- silicon ditelluride (R3, rhombohedral): HSE06 calculated direct gap E$_g$^dir 2.15 eV
- calcium tin selenide CaSnSe$_2$ (Imma, orthorhombic): HSE06 calculated direct gap E$_g$^dir 0.70 eV, calculated E$_g$ (with SOC) 0.59 eV
- strontium aluminum selenide Sr$_7$Al$_2$Se$_9$ (P312, trigonal): HSE06 calculated direct gap E$_g$^dir 2.69 eV, calculated E$_g$ (with SOC) 2.57 eV
- Sr2PdSe (R-3m): r2SCANh calculated direct gap E$_g$^dir 1.20 eV, calculated E$_g$ (with SOC) 1.19 eV, calculated density 4.92 g/cc, energy above the convex hull of competing phases 125 meV atom⁻¹